At the ωB97M-V//ωB97X-D3(BJ) level, the gas-phase ion-pair formation e⁻ + AlH2(NHtBu) → AlH2⁻ + NHtBu⁺ (rearranged) + e⁻ (remark: not checked against measurements) shows a 0 K thermochemical limit for the reaction of 8.24 eV.
According to r²SCAN+rVV10//rev-vdW-DF2, Al(CH3)3 adsorbed on Al/Ni-terminated NiAl(110) precovered with 0.6 iPr-amd per nm² (1.64 nm² cell, iPr-amd: N,N'-diisopropylacetamidinate) (remark: the same calculation in rev-vdW-DF2 missed its lab check on clean surfaces; the clean surface's cell may differ in width) has an adsorption energy relative to that on the clean surface (positive = destabilized) of -0.03 eV.
At the HSE06-D3//r²SCAN+rVV10 level, CF2 adsorbed on the hydrogen-terminated Si0.5Ge0.5(100) surface with a (2×1) dimer reconstruction and a single H on each dimer atom (adsorbed as the whole molecule, 0.82 per square nanometre) (remark: not checked against measurements; one random arrangement of the alloy; at best metastable, as a reacted form is lower in r2SCAN+rVV10) shows an energy of adsorption, negative when adsorption is favorable of -0.18 eV.
At the binary-encounter-Bethe (BEB) theory on Hartree-Fock orbitals with an ωB97M-V threshold level, gaseous Al(acac) (name: (acetylacetonato)aluminium) (remark: not checked against measurements) shows a Maxwellian EII rate coefficient at kT_e = 2 eV of 1.3e-15 m³/s, a Maxwellian EII rate coefficient at kT_e = 3 eV of 6.5e-15 m³/s, a Maxwellian EII rate coefficient at kT_e = 5 eV of 3e-14 m³/s and a Maxwellian EII rate coefficient at kT_e = 10 eV of 1.3e-13 m³/s.
According to rev-vdW-DF2//r²SCAN+rVV10, the reaction C4H10N* → C4H9N + H* at a full inhibitor layer of butylamine (bound by BuNH2 → C4H10N* + ½ H2; 5.9 per nm²) on clean molybdenum (110) surface (lateral cell area: 1.54 nm²) (remark: r2SCAN+rVV10 missed its lab check on layers' densities and losses; a lower path may exist) has an activation energy barrier of 0.92 eV.
According to r2SCAN, oxygen-vacancy–hydrogen complex near the interface of an amorphous HfO2 film on amorphous In3GaZn2O8 (d_int = 5.1 Å (in a-HfO2, from interface #1)) (remark: one site in one model; the passivant doesn't stay bonded at the defect; this method missed its lab check) has a relaxed O-H bond length, charge +3 of 0.974 Å, a harmonic O–H stretching wavenumber in charge state +3 of 3549 cm^-1, an anharmonic O-H stretch vibration wavenumber, q = +3 of 3308 cm^-1, a harmonic O-D stretch wavenumber at charge state +3 of 2583 cm^-1 and an anharmonic O-D stretching frequency, charge state +3 of 2456 cm^-1.
At the transition-state theory with Eckart tunneling on r²SCAN-D4//ωB97X-D3(BJ) level, the gas-phase silylation TiI4 + SiHCl3 → Ti(SiCl3)I3 + HI (remark: not checked against measurements) shows a log₁₀[k∞(100 °C)/(cm³ molec⁻¹ s⁻¹)] of -41.8, a log₁₀[k∞(200 °C)/(cm³ molec⁻¹ s⁻¹)] of -35.9, a log₁₀[k∞(300 °C)/(cm³ molec⁻¹ s⁻¹)] of -32.1 and a log₁₀[k∞(400 °C)/(cm³ molec⁻¹ s⁻¹)] of -29.4.
At the HSE06 level, a selenium-for-oxygen substitution in hexagonal lanthanum oxide (lattice site of multiplicity 1 and Wyckoff letter a, bonded to 6 La and 6 O, bond lengths averaging 2.94 Å) (remark: this charge state isn't settled) shows a Se–O nearest-neighbour bond length for charge +6 of 1.70 Å, a distance of the Se atom from the lattice site, charge +6 of 0.13 Å, a Se–O nearest-neighbour bond length for charge +2 of 1.85 Å, a distance of the Se atom from the lattice site, charge +2 of 0.03 Å, a Se–La nearest-neighbour bond length for charge 0 of 2.90 Å and a distance of the Se atom from the lattice site, charge 0 of 0.00 Å.
According to r²SCAN+rVV10, the reaction Sc (adatom) + Ga (top layer) → Sc (top layer) + Ga (adatom) (an adatom's exchange into the top layer) on clean (10-10) face of GaN (1.32 nm² slab cell) has a zero-point energy correction to the activation energy of -0.01 eV and a change in zero-point energy on reaction of 0.01 eV.
According to harmonic transition-state theory on RPBE//rev-vdW-DF2, the reaction Rh(acac)(cod)* → Rh(acac)* + cod* on Rh(111) precovered with 3.8 NH per nm² (1.57 nm² cell, acac: acetylacetonate, cod: 1,5-cyclooctadiene) (remark: DFT didn't follow the whole path; may be too fast, as any rise to the separated fragments isn't counted) has a log10 of the reactive sticking coefficient at 300 °C, neglecting site blocking by the layer of -36.9.
According to scalar-relativistic PBE0, an isolated pair of neutral He and Cu atoms (lowest electronic state found, head-on collision, by centre-of-mass energy) (remark: not checked against measurements) has a closest-approach distance at 1 eV of 1.500 Å, a closest-approach distance at 3 eV of 1.217 Å, a closest-approach distance at 10 eV of 0.973 Å, a closest-approach distance at 30 eV of 0.762 Å, a closest-approach distance at 100 eV of 0.535 Å and a closest-approach distance at 300 eV of 0.3639 Å.
At the r²SCAN+rVV10 level, a rearranged form of α-cristobalite SiO2(101) with NH2, after replacing 0.6 NH2 per nm² by Cl (lateral cell area of 1.63 nm²) (remark: the surface is metastable, as it has a lower form) shows a change in vacuum level on surface modification, aligned to the potential in the slab interior of 0.28 eV.
According to harmonic transition-state theory on RPBE//rev-vdW-DF2, decomposition of adsorbed Ti(NH2)(HI)I3 to adsorbed Ti(NH2)I3 and adsorbed HI on N/Ti-terminated TiN(100) (remark: a pose with a barely broken bond is lower; the path may rise further; only an estimate, as no saddle converged) has a log10 of the forward rate constant in s⁻¹ at 200 °C of 12.3, a log10 of the forward rate constant in s⁻¹ at 300 °C of 12.3 and a log10 of the forward rate constant in s⁻¹ at 400 °C of 12.3.
At the r2SCAN level, an O atom (bonded to 1 Ga and 3 Zn; 2.92 Å from the defect) at an O vacancy holding two H (charge 0; as two H on metals; the missing O was bonded to 4 Zn; nearest metals Zn at 1.9 Å, Zn at 2.0 Å, Zn at 2.1 Å, Zn at 2.1 Å and Zn at 3.7 Å) in amorphous In-Ga-Zn oxide (In:Ga:Zn = 1:1:4) (remark: not checked against measurements; a learned potential made the glass; includes a lasting rearrangement of the glass; with the core hole its sign may differ) shows an initial-state O 1s core-level shift (CLS) from the mean O binding energy in the defect-free film of 0.12 eV and an initial-state ΔBE(O 1s) vs. the same atom without the defect of 0.13 eV.
According to LAK ΔSCF on r²SCAN geometries, an O atom (neighbours Zn at 1.92 Å (which has 4 O), Zn at 2.03 Å (4 O), In at 2.17 Å (6 O), In at 2.23 Å (6 O); 2.58 Å from the defect) at an O vacancy holding one H (charge +1; as H on metal; the missing O was bonded to 1 Ga and 2 Zn; nearest metals Ga at 1.7 Å, Zn at 2.2 Å, Zn at 2.3 Å, Ga at 3.2 Å and Ga at 3.4 Å) in amorphous InGaZnO4 (remark: not checked against measurements; a learned potential made the glass; without the cell's charged background, about 0.2 eV higher per unit of positive charge) has an O 1s binding energy relative to the average for oxygen in the defect-free film of -0.10 eV.
According to HSE06, a Si dangling bond (backed by three Si) with added H near the interface of HfO2/SiO2 on Si(001) (model 2) (0.8 Å below the upper SiO2/Si(001) interface (interface 1), in the Si) (remark: one site in one model; a lower structure may be missing; this method missed its lab check) has a passivation reaction energy referenced to molecular H2 (EF at Si mid-gap, negative = exothermic) of -1.18 eV.